Simulation summary

crystal; symmetry; system; theory; remark; result
nitrogen-on-oxygen substitutional defect in InGaZnO4 (amorphous, 3 K/ps cooling); -; averaged over 3 defect sites whose anion is coordinated to 3 In and 1 Zn, electron chemical potential at the CBM, atomic reservoirs ½N2 and ½O2; HSE06 hybrid DFT; "a learned potential made the glass; not checked against measurements, and a related check on crystals missed"; formation energy (charge -1) 4.12 eV
polar orthorhombic (Pca21) Hf0.5Zr0.5O2 with Gd on 6.25% of the cation sites and compensating vacancies on 1.56% of the O sites; -; film orientation (111), biaxial strain +2%, one Hf15Zr15Gd2O63 SQS, switching path: uniform, via Pbcm, oxygen through the cation planes; HSE06 on r²SCAN+rVV10 geometries; 4f levels left out; calculated band gap (at the transition state) 4.97 eV
HfZrO4; Pc; La on Hf's site, polar orthorhombic phase, Hf and Zr in alternate (001) planes, charge +1, spin 1, about C1 symmetry, nucleus: La with 8 O at 2.29 to 3.04 Å, part of the defect, 4.7 Å from the atom with the most spin; DD-PBE0 on HSE06 geometries; "a lower, rearranged state exists; the defect's images may have set the spin's place"; net spin on the atom (in its Voronoi cell) 0.042 electrons
Nb2SnC MAX phase; P63/mmc, No. 194; -; r²SCAN + Boltzmann transport with electron-phonon scattering; this method missed its lab check on Hall coefficients for a constant mean free path; "ordinary weak-field Hall coefficient at 295 K (negative if electron-like) (field along a) -3.13 ×10⁻¹⁰ m³/C; ordinary weak-field Hall coefficient at 295 K (negative if electron-like) (field along c) 0.382 ×10⁻¹⁰ m³/C; ordinary weak-field Hall coefficient at 295 K (negative if electron-like) (averaged over directions) -1.96 ×10⁻¹⁰ m³/C; phonon-limited Hall mobility at 295 K (from the means over directions) 11 cm²/(V s)"
the reaction Si3H8* → SiH3SiH2SiH2* + H* on Ru/Si-terminated CsCl-type RuSi(110); -; -; rev-vdW-DF2; "not checked against measurements; an adsorbate has partly split"; reaction energy (each species adsorbed separately) 0.16 eV
Ni substituting for Al at the Σ5 (310)[001] symmetric tilt grain boundary in RuAl with the CsCl structure; -; solute replacing Al at 2.6 Å from the GB plane, coverage of 1 atom per 0.84 nm²; r2SCAN meta-GGA; not checked against measurements; segregation energy from a substitutional site in bulk RuAl (negative if bound) 0.20 eV
gaseous SnH3(SiMe3)⁻; -; doublet, anion of: trihydrido(trimethylsilyl)tin; ωB97X-D3(BJ); the ion is at best metastable; largest H-Sn-Si angle 161 degrees
a-SiO2 (4.1 OH/nm²); -; "C atom (in C2H4; bonded to 2 H and C, and to Si of the surface) of reacted C2H4 (inserted into a surface Si-O bond), surface coverage 0.69 nm⁻²"; r²SCAN ΔSCF on r²SCAN+rVV10 geometries; "its lab check passed, but had no case like this; one small patch, and a learned potential made the glass; the surface is metastable, as it has a lower form; other products may be lower"; core-level C 1s binding energy (from the vacuum level of the adsorbate-free surface, calibrated to one measured line) 290.40 eV
TiN; Fm-3m, No. 225; randomly distributed N vacancies, 24% of N sites, equivalent to 12.0 per 100 total lattice sites; DFT (PBEsol); -; density of states at the Fermi level 0.49 states/(eV atom)
the second transition state in the aqueous cleavage of the Y-O bond of YF2(H2O)-OY(OH)2(H2O) (a cluster model of Y2O3) by HF2⁻; -; "3 further explicit waters, etchant at 1 mol/L, a path on which the metal first binds the new group; at this point: Y-F forms"; B3LYP-D4/C-PCM; -; "Y-O distance (bond to the leaving group) 2.268 Å; magnitude of the imaginary frequency 107 cm-1; Y-F distance (forming bond) 3.231 Å; angle between the forming bond and the bond to the leaving group 72 degrees"
C2H6 on the hydroxylated (-111) facet of monoclinic-phase HfO2 bearing both terminal (2.3 nm⁻²) and bridging (2.3 nm⁻²) OH; -; undissociated, 0.76 molecules/nm²; r²SCAN+rVV10; not checked against measurements; adsorption energy (negative if bound) -0.39 eV
monoclinic ZrO2; P21/c; interstitial Fe; HSE06 hybrid DFT; "a lower state may be missing; this method missed its lab check on levels"; emission width at 300 K (electron capture at charge +3) 0.81 eV
gas-phase reaction Al(N(CH3)2)F2 → AlHF2 + CH3NCH2; -; -; ωB97M(2)//PBE0-D3(BJ); "the same calculation in ωB97M-V missed its lab check on main-group barriers; the saddle lies below the separated products"; activation enthalpy at 298 K (one step) 167.8 kJ/mol
KCu4S3; P4/mmm, No. 123; geometry optimized at the r²SCAN level; r2SCAN meta-GGA; -; "ballistic conductance per area (across the (001) plane) 0.102 ×10¹⁵ S/m²; ballistic conductance per area (across the (100) plane) 0.313 ×10¹⁵ S/m²; ballistic conductance per area (across the (110) plane) 0.290 ×10¹⁵ S/m²; ballistic conductance per area (across the (101) plane) 0.298 ×10¹⁵ S/m²; ballistic conductance per area (across the (111) plane) 0.283 ×10¹⁵ S/m²"
NH2/H-terminated Si(100)-(2×1) (one of each per dimer, all NH2 on the same side of the dimer row); -; loss peak (mostly the symmetric N-H stretch of NH2 bonded to Si) in the infrared difference spectrum (after less before, reacting groups only, field normal to the surface, 20 cm-1 line width) of the step N-H* + SiMe3(NMe2) → N-SiMe3* + HNMe2, supercell cross-section 1.2 nm²; r²SCAN+rVV10; "not checked against measurements; this method's intensities are noisy on Si and Ge, and weak ones by twofold or more; the product may have lower forms"; infrared intensity lost (per cell, as that of one line of the same height) 8.9 km/mol
SiCl2(a) → SiCl(a) + Cl(a) on Si-terminated C54-TiSi2(111) with 17.6 atoms/nm² of predeposited Si; -; cell cross-section 1.36 nm^2; RPBE//rev-vdW-DF2; "the surface itself rearranges; the layer rearranges into a lower form than its reference; an adsorbed state may be short-lived; the layer has a lower arrangement that the search missed; the search may have missed a lower arrangement of the layer"; reverse activation barrier from the separately adsorbed products 0.79 eV
α-Al2O3; R-3c, No. 167; complex of C incorporated on the Al sublattice and Hf incorporated on the Al sublattice, charge +2, C3 symmetry, local vibrational mode: the highest of 2, 2-fold degenerate; r2SCAN meta-GGA; -; "share of the mode's kinetic energy (on the defect's C) 0.75; share of the mode's kinetic energy (on an O 1.30 Å from the defect's C, the highest in share of 3 such) 0.08; share of the mode's kinetic energy (on an O 1.30 Å from the defect's C, the 2nd highest in share of 3 such) 0.07; share of the mode's kinetic energy (on an O 1.30 Å from the defect's C, the 3rd highest in share of 3 such) 0.07"
isolated neutral Co–Tl diatomic system; -; lowest state found, E(AB) − E(A) − E(B); scalar-relativistic r²SCAN; "not checked against measurements; r2SCAN's free Co atom has a configuration that isn't the lowest in CCSD(T); lacks spin-orbit coupling, which matters here"; "interaction energy (1 Å apart) 182.8 eV; interaction energy (1.1 Å apart) 118.2 eV; interaction energy (1.2 Å apart) 76.78 eV; interaction energy (1.3 Å apart) 49.46 eV; interaction energy (1.4 Å apart) 31.71 eV; interaction energy (1.5 Å apart) 20.33 eV"
MIM structure with a monoclinic HfO2(010) dielectric, TiN(001) electrodes and 3.7 × 10¹⁴ cm⁻² of excess O; -; "added O atom (bonded to 2 Ti at 1.94 to 2.03 Å and 1 Hf at 1.99 Å; 1.7 Å into the monoclinic HfO2(010) from the electrode's outer plane) at interstitial O (1.7 Å into the monoclinic HfO2(010) from the electrode's outer plane) in a stack"; PBEsol ΔSCF on r²SCAN geometries; "atoms' shifts narrowly missed their lab check; one small model of the interface; includes a wider rearrangement of the stack; the oxide's binding energies are probably too high"; core-level O 1s binding energy (from the Fermi level, calibrated to one measured line) 530.14 eV
self-standing TiO2(010) film of 2 cationic layers derived from the bulk brookite structure; -; Miller indices referred to a 9.2 × 5.4 × 5.1 Å cell, clean surface; LDA on r²SCAN+rVV10 geometries; "not checked against measurements; the film left that phase as it relaxed, and what it became depends on the search"; "excess energy per surface area (mean of both faces, relative to the crystal) 0.988 J/m²; magnitude of the difference between its faces' vacuum levels 0.00 eV"
gas-phase reaction HfEtCl3 → HfEtCl2 + Cl; -; -; r²SCAN-D4//PBE0-D3(BJ); not checked against measurements; bond dissociation enthalpy at 298 K 526.2 kJ/mol
regular Hf-O bond near the interface of amorphous HfO2 on monolayer WSe2; -; 2.4 Å into the amorphous HfO2 from interface 1, total charge 0, reaction: Hf-O + H2O → Hf-OH + H-O; r²SCAN+rVV10; "one path at one site in one model; the end is hardly a minimum; the products have a lower arrangement; not checked against measurements"; "reverse barrier 0.03 eV; reaction energy (final less initial state) 1.00 eV"
Pt2Mo-type VNi2; Immm, No. 71; c > b > a; RPBE + Boltzmann transport with electron-phonon scattering; the same calculation in r2SCAN missed its lab check; "phonon-limited resistivity at 295 K (along a) 11.1 μΩ cm; phonon-limited resistivity at 295 K (along b) 14.7 μΩ cm; phonon-limited resistivity at 295 K (along c) 45.8 μΩ cm; phonon-limited resistivity at 295 K (from the conductivity's mean over directions) 16.7 μΩ cm; electron mean free path at 295 K, as ρλ over the phonon-limited resistivity 4.19 nm"
the gas-phase reaction AlH(CH3)Br → Al(CH3)Br + H; -; -; PBE0-D3(BJ); not checked against measurements; "reaction enthalpy at 298 K 328.4 kJ/mol; reaction entropy at 298 K and 1 bar 110 J/(mol K)"
wurtzite AlN; -; Ag incorporated on the Al sublattice, global-minimum configuration found for each charge state; HSE06 hybrid DFT; "it may have changed its form; not checked against measurements"; change in formation energy at -2% biaxial strain in the (001) plane (charge 0) 250 meV
isolated neutral Rb–Hf diatomic system; -; lowest electronic state found, unrestricted calculation; scalar-relativistic MP2; unlike r2SCAN's; net number of unpaired spins (1.3 Å apart) 1
MoF6 adsorbed on Si-terminated tetragonal MoSi2(112); -; -; r²SCAN+rVV10//rev-vdW-DF2; the same calculation in rev-vdW-DF2 missed its lab check; "adsorption energy (negative if bound) -3.16 eV; formation energy (against Mo(s), HF(g) and H2(g)) -4.70 eV"
gaseous P(NH2)2; -; name: diamidophosphorus; binary-encounter-Bethe (BEB) theory on Hartree-Fock orbitals with an ωB97M-V threshold; not checked against measurements; "total electron-impact ionization cross section at 8 eV 0.262 Å²; total electron-impact ionization cross section at 10 eV 0.651 Å²; total electron-impact ionization cross section at 12 eV 1.16 Å²; total electron-impact ionization cross section at 15 eV 2.17 Å²; total electron-impact ionization cross section at 20 eV 3.88 Å²; total electron-impact ionization cross section at 30 eV 6.45 Å²"
intermediate of the gas-phase ligand exchange Ir(MeCp)(chd) + AlH3 → IrH(chd) + AlH2(MeCp); -; "singlet, with both the old and the new bonds; chd: 1,3-cyclohexadiene"; ωB97X-D3(BJ); -; "Al-C distance (bond that the reaction forms) 2.00 Å; Al-C Mayer bond order (bond that the reaction forms) 1.11"
Cl dopant at the O site of amorphous In-Ga-O with cation ratio In:Ga = 1:1; -; for EF at the conduction band minimum and ½Cl2 and ½O2 reservoirs, at the oxygen site formerly bound to gallium at 1.85, 1.88 and 2.04 Å; HISS; "a learned potential made the glass; not checked against measurements; one site in one model; the ion has left its site, so it's more like an interstitial near a neutral vacancy; includes a lasting rearrangement of the glass"; formation energy (charge -1) 4.05 eV
rock-salt MgO; -; Sn incorporated on the Mg sublattice, defects of charge +2, ignoring scattering from mobile carriers; r²SCAN + T-matrix and Boltzmann transport; "this method missed its lab check on dopants that give free carriers; the defect's scattering is probably a little low"; "lattice thermal conductivity at 300 K (1e17 defects/cm³) 53.7 W/(m K); lattice thermal conductivity at 300 K (1e18 defects/cm³) 53.5 W/(m K); lattice thermal conductivity at 300 K (1e19 defects/cm³) 51.1 W/(m K); lattice thermal conductivity at 300 K (1e20 defects/cm³) 38.6 W/(m K); lattice thermal conductivity at 300 K (1e21 defects/cm³) 16.9 W/(m K)"
reaction Co(tmeda)Cl2* → Co(CH3N(CH2)CH2CH2N(CH3)CH3)Cl2* + H* on Al/Co-terminated CoAl(110); -; tmeda: tetramethylethylenediamine; rev-vdW-DF2; this method missed its lab check; "activation barrier from the adsorbed reactant 0.60 eV; energy of the transition state relative to the gas-phase reactant -1.45 eV"